Calculated properties

crystal	symmetry	case	method	remark	result
4H-silicon carbide	-	Sc dopant on a Si site (ScSi), on the quasi-cubic site of Si, net spin 1 μB at charge 0 and 0 μB at charge -1	HISS	-	configuration coordinate displacement ΔQ for the 0/-1 transition 1.10 amu^½ Å; largest atomic displacement between the 0 and -1 charge states 0.14 Å
the reaction SiH* → H* + Si* on Si-terminated NiSi2(111)	-	-	harmonic transition-state theory on r2SCAN+rVV10//rev-vdW-DF2	the same calculation in rev-vdW-DF2 missed its lab check on barriers; no saddle, and the path may rise further	log10 k_fwd (s⁻¹) at 200 °C 11.3; log10 k_fwd (s⁻¹) at 300 °C 11.6; log10 k_fwd (s⁻¹) at 400 °C 11.8; log10 of the reverse reaction rate per site in s⁻¹ at unit coverages and 300 °C 9.2
loss of one H from SiHOC(CF3)(CHC(CF3)(O))* to form SiOC(CF3)(CHC(CF3)(O))* and H* on iridium (211)	-	-	rev-vdW-DF2	not checked against measurements	reaction energy E_rxn, non-interacting separate adsorbates -1.17 eV
gaseous TaF5(CO)	-	name: carbonylpentafluorotantalum	ωB97X-D3(BJ)	-	minimum Ta–F distance between central atom and ligand 1.843 Å; longest Ta–F distance from the central atom to a ligand 1.881 Å; Ta–C interatomic distance 2.516 Å; smallest C–Ta–F bond angle 79 °; largest C–Ta–F bond angle 180 °; minimum F-Ta-F angle 88 °
the gas-phase oxidative addition Ir(EtCp) + CH3OH → IrH(CH3O)(EtCp)	-	-	PBE0-D3(BJ)//ωB97X-D3(BJ)	the same calculation in ωB97M-V missed its lab check on activation energies; strong spin-orbit coupling is left out	TS enthalpy relative to isolated reactants (triplet surface, T = 298 K) -42.8 kJ/mol
vapor-phase elimination of atomic I from SiCl2I2 to give SiCl2I	-	-	B2GP-PLYP-D3(BJ)//ωB97X-D3(BJ)	not checked against measurements	bond dissociation energy D_0 2.97 eV
cleavage of hydrogen from surface-bound SiH3Cl, with SiH2Cl and H both staying adsorbed, on CoSi2(111) terminated by silicon	-	-	r2SCAN+rVV10//rev-vdW-DF2	the same calculation in rev-vdW-DF2 missed its lab check; DFT didn't follow the whole path	activation energy from the adsorbed reactant 0.24 eV; E_a,app (from the gas-phase reactant) -0.06 eV
In-Ga-Zn oxide (amorphous, 2:2:1 metal atomic ratio)	-	O atom (bonded to 4 In at 2.08 to 2.19 Å), defect-free, quenched sample 7	r2SCAN with semicore states	such values missed their lab check; a learned potential made the glass	C_Q (e²qQ/h) of ¹⁷O 1.29 MHz
CHOH* → HCO* + H* on the Si-terminated (10-11) surface of hexagonal MoSi2	-	-	harmonic transition-state theory on optB88-vdW//rev-vdW-DF2	the same calculation in rev-vdW-DF2 missed its lab check on barriers	log10 k_fwd (s⁻¹) at 200 °C 6.3; log10 k_fwd (s⁻¹) at 300 °C 7.4; log10 k_fwd (s⁻¹) at 400 °C 8.1; log10 of the reverse reaction rate per site in s⁻¹ at unit coverages and 300 °C -0.9
In-Ga-Zn oxide (amorphous, 2:3:1 metal atomic ratio)	-	Ga atom (bonded to 5 O at 1.86 to 2.12 Å), defect-free, quenched sample 1	LAK on r2SCAN geometries	such values missed their lab check; a learned potential made the glass	C_Q(⁷¹Ga) 9.9 MHz
the reaction CH2NH2* → CH2NH* + H* on Si-terminated Mo3Si(110)	-	-	optB88-vdW//rev-vdW-DF2	not checked against measurements	reaction energy E_rxn, non-interacting separate adsorbates 0.42 eV
amorphous InGaZnO4 with 6.9 OH per nm²	-	MoO2Cl2 adsorbed on a full inhibitor layer of aniline (bound by aniline + OH* → C6H6N* + H2O; 4.3 per nm²), less one molecule per cell,, 1.16 nm² cell	transition-state theory on optB88-vdW//r2SCAN+rVV10	not checked against measurements; one patch of a glass that a learned potential made; the slab has a lower form; with estimated vibrations	Arrhenius activation energy of molecular desorption at 400 °C 0.96 eV; log10 of the rate constant for non-dissociative desorption in s⁻¹ at 250 °C 7.7; log10 of the rate constant for non-dissociative desorption in s⁻¹ at 400 °C 9.8; log10 of the rate constant for non-dissociative desorption in s⁻¹ at 550 °C 11.1
bare Cu(111)	-	one impact of a neutral 25 eV Ar atom, incident along the normal, aimed at a point 0.1 Å from the middle of the widest gap between the top atoms, on a line that passes 1.36 Å from Cu at the top and 1.47 Å from Cu at the top, slab at 0 K, depths below the host's highest atom, negative above it	r2SCAN molecular dynamics	one trajectory, not a mean	potential energy gained by the system at time 1.2 fs -0.03 eV; potential energy gained by the system at time 7.1 fs 0.01 eV; potential energy gained by the system at time 13 fs 0.37 eV; potential energy gained by the system at time 19.1 fs 1.92 eV; potential energy gained by the system at time 25.5 fs 7.29 eV; potential energy gained by the system at time 30.1 fs 13.15 eV
C impurity at the (10-12) symmetric tilt boundary with [1-210] tilt axis in hexagonal close-packed Ru	-	one solute atom per 0.69 nm²	r²SCAN	this method missed its lab check	minimum segregation energy over all sites, relative to an interstitial site in bulk Ru (negative if bound) -0.82 eV
wurtzite AlN with 41.7% Sc on the cation sublattice	-	(0001) film at +1% biaxial strain, one quasi-random Al28Sc20N48 cell, single domain	LDA	not checked against measurements	elastic constant C11 297 GPa; elastic constant C12 170 GPa; elastic constant C13 148 GPa; elastic constant C33 115 GPa; elastic constant C44 119 GPa
aqueous cleavage of the Ge-F bond of [GeF5-F]²⁻ by water	-	3 further explicit waters, in pure water, dissociative path	r2SCAN-D4/SMD//B3LYP-D4	this method missed its lab check; the change with temperature is unreliable; continuum solvation is poor at so high a charge	base-10 logarithm of the per-bond Eyring rate (s⁻¹) in neat water at 80 °C -0.9; base-10 logarithm of the per-bond Eyring rate (s⁻¹) in neat water at 160 °C 0.3
TiF4(g) + 4 SiH2I2(g) → TiSi2(s) + 2 SiF2(g) + 4 H2(g) + 4 I2(g)	-	-	CCSD(T) with measured sublimation enthalpies and rev-vdW-DF2's formation energy of the solid	-	ΔH(298 K) of reaction 6.61 eV
NiAl	Pm-3m	Nb on Al's site at the antiphase boundary on (110), with a shift of 1/2[1-11], after sliding sideways from the ideal structure	r²SCAN	-	Bader charge on Nb at the site closest to the fault plane 0.94 e; nearest-neighbour distance of Nb at the site closest to the fault plane 2.481 Å; Bader charge on Nb in the bulk-like region far from the fault 1.10 e; Nb nearest-neighbour distance far from the fault plane 2.508 Å; relaxation volume at a bulk-like site far from the fault plane 7.1 Å^3
gas-phase reaction e + SiH2(NCO) → SiH(NCO) + H⁺ + 2e	-	-	B2GP-PLYP-D3(BJ)//ωB97X-D3(BJ)	not checked against measurements	E_th (thermochemical, 0 K) 16.11 eV
one Ag dopant at a first-layer Rh lattice site of the Rh(110) slab	-	-	rev-vdW-DF2	-	vertical position of Ag above the clean surface's outermost atoms 0.34 Å; off-centre displacement of the silver atom 0.34 Å; r(Ag–nearest Rh) 2.77 Å; AIM atomic charge q_Ag 0.03 e; largest atomic displacement in the host lattice 0.06 Å
amorphous Al2O3 with 7.2 OH/nm²	-	acetic acid adsorbed, 1.11 nm² cell	transition-state theory on optB88-vdW//r2SCAN+rVV10	not checked against measurements; includes a surface proton's move; one patch of a glass that a learned potential made; the slab has a lower form	Arrhenius activation energy of molecular desorption at 250 °C 1.36 eV; log10 of the rate constant for non-dissociative desorption in s⁻¹ at 150 °C 2.2; log10 of the rate constant for non-dissociative desorption in s⁻¹ at 250 °C 5.3; log10 of the rate constant for non-dissociative desorption in s⁻¹ at 350 °C 7.4; log10 of the rate constant for non-dissociative desorption in s⁻¹ at 450 °C 8.9
adsorbate-free Ge(001)-(2×1)	-	reaction H2O(g) → OH* + H* (dissociative adsorption) at the two atoms of one dimer (bare Ge and bare Ge), 2.56 nm² cell	r2SCAN+rVV10	not checked against measurements	adsorption energy of the reactant before it reacts (negative values mean binding) -0.65 eV; ΔE_rxn from the separated reactants to the product -1.27 eV
Si(100)-(2×1), with one H on each dimer atom, after replacing 3.4 H per nm² by Cl	-	removal of one surface atom as SiCl(g), 1.18 nm² cell	rev-vdW-DF2//r2SCAN+rVV10	not checked against measurements; an upper bound	energy cost of removal at the easiest site found, with any ligands abstracted from the surface 5.83 eV
gas-phase DI channel e⁻ + GeH2(NH3) → 2e⁻ + GeH(NH3)⁺ + H	-	-	PBE0-D3(BJ)//ωB97X-D3(BJ)	not checked against measurements	E_th (thermochemical, 0 K) 9.26 eV